{"compound": "KMgSb", "space_group": "No. 129", "method": "r²SCAN", "calculated Eg [eV]": 1.71}
{"compound": "NiAs-type magnesium selenide", "method": "HSE06", "calculated Eg [eV]": 3.36, "observed": "MgSe (zinc blende, F-43m): band gap = 4.05 eV (300 K)"}
{"compound": "Cu₂In", "space_group": "No. 63", "system": "under biaxial strain of +1.5% in the (001) plane, other dimensions fixed", "method": "HSE06", "calculated Eg [eV]": 0.00}
{"compound": "MgPb₂SnSe₄", "space_group": "No. 12", "system": "under 3 GPa", "method": "M06-HF", "calculated Eg [eV]": 4.43}